r²SCAN molecular dynamics predicts that the recoil ejection of AlF from the surface of reconstructed F-terminated amorphous Al2O3 (single trajectory, recoil energy 18.28 eV, whole AlF group kicked along the outward surface normal, 3 Al–O bonds to the surface, group's Al atom 1.40 Å below the topmost atom, 1.11 nm² cell, 0 K) (remark: a learned potential made the glass) has a m(AlF) within the atomic spheres at t = 6.18 fs of 0.00 μB, a m(AlF) within the atomic spheres at t = 12.52 fs of 0.00 μB, a m(AlF) within the atomic spheres at t = 19.33 fs of 0.00 μB, a m(AlF) within the atomic spheres at t = 28.59 fs of 0.16 μB, a m(AlF) within the atomic spheres at t = 38.4 fs of 0.32 μB and a m(AlF) within the atomic spheres at t = 49.38 fs of 0.29 μB.